Simulation summary

Q: What does r2SCAN give for tetragonal Ni8Ir (I4/mmm)?
A: The net magnetization is 0.8 μB per atom.

Q: What does PBEsol+DMFT at 600 K, paramagnetic give for cubic TmCrF6 (Fm-3m) (remark: 4f moments left out; 4f levels left out)?
A: The largest equal-time local moment ⟨m_z²⟩^(1/2) from dynamical mean-field theory (DMFT) is 3.02 μ_B, the maximum single-axis long-lived local moment of the paramagnetic phase from DMFT is 2.93 μ_B and the theoretical energy gap of the paramagnetic state from dynamical mean-field theory is 3.5 eV.

Task: estimate the r2SCAN result for orthorhombic La3GaO6 (201) (Cmc21).
Answer: specific surface energy 1.1 J m⁻²

Experimentally, CuI (F-43m) has a band gap of 3.1 eV (γ, direct) and a band gap of 2.95 eV (sphalerite, 298 K, direct).
Q: What does HSE06 give for gamma-CuI (F-43m)?
A: The theoretical minimum direct band gap is 2.67 eV and the theoretical band gap with SOC is 2.44 eV.